formula  symmetry  functional  remark  magnetic moment per atom [Bohr magnetons per atom]
Cu2Si2O5  I422  r2SCAN+U+rVV10  -  0.0
BaSc4Fe2Sb2  P4/mmm  r2SCAN meta-GGA  -  0.0
Hf4PbC3Bi  P2/m  r2SCAN meta-GGA  -  0.0
Sr3ScAlN4  Pnna  r2SCAN meta-GGA  -  0.0
Ba2Zr2Al7  P-3m1  r2SCAN meta-GGA  -  0.0
Ti3ReO  Cmcm  r2SCAN meta-GGA  -  0.0
La7O7(O2)4  Cm  r2SCAN meta-GGA  the magnetic order is undecided  0.0
BaSrYCu4O8  Amm2  r2SCAN meta-GGA  -  0.0